First-principles data

Task: estimate the r²SCAN result for BaSr3Ag4 in Pm.
Answer: volume 32.7 Å³/atom

Task: estimate the the study of adsorption in HSE06+D4 (starting from r²SCAN's structures) result for the NaHf3N4 (0001) surface in P63/mmc.
Answer: adsorption energy of H by HSE06+D4 -0.27 eV

Q: What does r²SCAN give for the ScZr2Co (301) surface in Pnma (without spin polarization)?
A: The work function is 3.51 eV.

Q: What does r²SCAN+rVV10 give for the (013) surface of MnSI in Pmmn?
A: The surface energy is 0.23 J/m2.